Computed values

Q: What does DFT-HSE06 give for CuAgZr in P-6m2?
A: The N(E) within ~0.2 eV of E_F is 0.557 states/eV per atom and the average v_F is 5.192 10⁵ m/s.

Task: estimate the DFT-r2SCAN result for La2Pd3Ge in R-3m.
Answer: density 9.251 g/cm^3, average nearest-neighbor distance ⟨d_NN⟩ 2.838 Å, length of lattice vector a 5.692 Å, length of lattice vector c 12.85 Å and average Pd-site bond length (12 nearest neighbors) 3.011 Å

Q: What does PET-OMAD-S (machine-learned potential) give for Ga2B4N3P3 in C222 (remark: without LO-TO splitting)?
A: The top zone-centre optical mode is 856 1/cm.

Q: What does DFT-PBEsol give for Ag3PO4 in I-42m?
A: The formation energy from the elements is -1.03 eV per atom.
When Ag3PO4 (cubic, P-43n) is measured, the formation enthalpy is -1.28 eV/atom (298 K).